r²SCAN with HSE06 band edges run on diamond cubic Si (space group Fd-3m), interstitial Ti (remark: a lower state may be missing; such peaks were too low in GaN) finished: vertical emission energy for radiative hole capture by the 0 state = 0.85 eV
r²SCAN+rVV10 with HSE06 band edges run on 2H-WS2 (space group P63/mmc), F on S's site (remark: such peaks were too low in GaN; this method missed its lab check on levels) finished: luminescence band maximum for radiative capture of an electron by the defect with charge +1 = 0.41 eV
r²SCAN+rVV10 with HSE06 band edges + a polaron self-interaction correction run on ordered In0.75Al0.25As (space group P-43m, cubic), point defect Ru_In, an ordered alloy (remark: such peaks were too low in GaN) finished: vertical emission energy for radiative hole capture by the 0 state = 0.56 eV
r²SCAN with HSE06 band edges run on β-Si3N4 (space group P63/m), Sb on Si's site (remark: such peaks were too low in GaN; this method missed its lab check on levels) finished: vertical emission energy for radiative hole capture by the 0 state = 2.18 eV
r²SCAN+rVV10 with HSE06 band edges run on wurtzite CdSe (space group P63mc), Cr on Cd's site (remark: such peaks were too low in GaN; this method missed its lab check on levels) finished: luminescence band maximum for radiative capture of an electron by the defect with charge +1 = 0.54 eV
r²SCAN with HSE06 band edges + a polaron self-interaction correction run on anatase TiO2 (space group I41/amd), Sn on Ti's site (remark: a charge may not be stable; such peaks were too low in GaN) finished: luminescence band maximum for radiative capture of an electron by the defect with charge +1 = 2.13 eV
r²SCAN with HSE06 band edges run on cubic strontium titanate, point defect P_O (remark: such peaks were too low in GaN; this method missed its lab check on levels) finished: vertical emission energy for radiative hole capture by the -1 state = 1.54 eV
r²SCAN with HSE06 band edges run on polar orthorhombic zirconia, point defect Ru_i (remark: a lower state may be missing; such peaks were too low in GaN) finished: vertical emission energy for radiative hole capture by the 0 state = 2.42 eV
r²SCAN with HSE06 band edges run on tetragonal lead titanate, point defect Sb_Ti (remark: such peaks were too low in GaN; this method missed its lab check on levels) finished: vertical emission energy for radiative hole capture by the -1 state = 1.13 eV
r²SCAN with HSE06 band edges run on alpha-quartz silica (space group P3_221, trigonal), point defect Cu_i (remark: a lower state may be missing; such peaks were too low in GaN) finished: vertical emission energy for radiative hole capture by the -1 state = 4.49 eV
r²SCAN with HSE06 band edges run on magnesium aluminate spinel, point defect Cl_i (remark: a lower state may be missing; not converged with the cell's size; the guest may have taken a host atom's site; such peaks were too low in GaN) finished: vertical emission energy for radiative hole capture by the -1 state = 2.28 eV
r²SCAN+rVV10 with HSE06 band edges run on 3R-molybdenum disulfide, point defect Sn_S, on the 3a site with 3 Mo neighbours at a mean 2.40 Å (remark: such peaks were too low in GaN) finished: luminescence band maximum for radiative capture of an electron by the defect with charge 0 = 0.71 eV